1. hydroxylated α-cristobalite SiO$_{2}$(101) (single silanols, 4.9 OH/nm²), band of the Si-O stretch of OH bonded to Hf and Si (one mode per cell) at the reacting site before the step O-HfBr3* + H → O-HfBr2* + HBr (earlier: HfBr4 binds at O-H and loses Br as HBr), 1.6 nm² cell: PBEsol (remark: not checked against measurements; less sure, as it couples to atoms that were held) infrared intensity (per cell, field normal to the surface) 35 km/mol